We ran r²SCAN on CrTiVS4 [Cm] and found that its magnitude of the Ti quadrupole coupling constant is 29.3 MHz, its highest nuclear quadrupole resonance frequency of titanium is 6.26 MHz, its V-site V$_{zz}$ is -0.88 ×10²¹ V/m², its EFG asymmetry (V) is 0.14, its magnitude of the V quadrupole coupling constant is 1.11 MHz and its highest nuclear quadrupole resonance frequency of vanadium is 0.238 MHz.
We ran r²SCAN on GaInMg [P-62m] and found that its magnitude of the In quadrupole coupling constant is 66.1 MHz and its highest nuclear quadrupole resonance frequency of indium is 10.5 MHz.
When Ti$_2$Sc$_2$O$_5$Se$_2$ [I4/mmm] is calculated with r²SCAN, the magnitude of the Ti quadrupole coupling constant is 18.6 MHz, the highest nuclear quadrupole resonance frequency of titanium is 3.99 MHz, the Se-site V$_{zz}$ is -3.02 ×10²¹ V/m² and the EFG asymmetry (Se) is 0.00.
When GaMn$_2$Hf$_2$ [P4/mbm] is calculated with r²SCAN, the magnitude of the Mn quadrupole coupling constant is 14.2 MHz, the highest nuclear quadrupole resonance frequency of manganese is 4.17 MHz, the Ga-site V$_{zz}$ is 7.19 ×10²¹ V/m², the EFG asymmetry (Ga) is 0.00, the magnitude of the Ga quadrupole coupling constant is 29.7 MHz and the highest nuclear quadrupole resonance frequency of gallium is 14.9 MHz.
We ran r2SCAN+rVV10 on BaAuN [C2/m] and found that its magnitude of the N quadrupole coupling constant is 0.875 MHz and its highest nuclear quadrupole resonance frequency of nitrogen is 0.714 MHz.
We ran r2SCAN+rVV10 on CuHoBaTe$_3$ [Cmcm] and found that its magnitude of the Cu quadrupole coupling constant is 3.05 MHz and its highest nuclear quadrupole resonance frequency of copper is 1.76 MHz.
We ran r2SCAN+U on PaNiZn$_2$O$_6$ [C2/c] and found that its magnitude of the Ni quadrupole coupling constant is 18.2 MHz and its highest nuclear quadrupole resonance frequency of nickel is 9.13 MHz.
We ran r²SCAN on Ta$_3$RuS$_6$ [P6$_3$22] and found that its magnitude of the S quadrupole coupling constant is 8.30 MHz and its highest nuclear quadrupole resonance frequency of sulfur is 4.16 MHz.